DFT-HSE06 run on boron suboxide [Cmcm] finished: theoretical Eg^dir = 2.97 eV, theoretical Eg (with SOC) = 2.77 eV
r²SCAN+rVV10 run on CaGeCl4 [C2] finished: theoretical Eg^dir = 3.94 eV
DFT-r2SCAN run on NaScCr2O8·2H2O [C2/c] finished: theoretical Eg^dir = 3.08 eV
DFT-HSE06 run on BaPb(BO3)2 [R-3] finished: theoretical Eg^dir = 4.08 eV, theoretical Eg (with SOC) = 3.56 eV, theoretical lowest direct bandgap including spin-orbit interaction = 4.11 eV
DFT-HSE06 run on CaGa2As2O7 [R32] finished: theoretical Eg^dir = 5.46 eV, theoretical Eg (with SOC) = 5.30 eV
DFT-HSE06 run on BaSrGe [Pnma] finished: theoretical Eg^dir = 0.34 eV, theoretical Eg (with SOC) = 0.34 eV, theoretical lowest direct bandgap including spin-orbit interaction = 0.34 eV
DFT-HSE06 run on NaTlCoCl4 [P21/m] finished: theoretical Eg^dir = 4.37 eV, theoretical Eg (with SOC) = 4.32 eV
DFT-HSE06 run on KFeZrSe3 [P21/m] finished: theoretical Eg^dir = 0.87 eV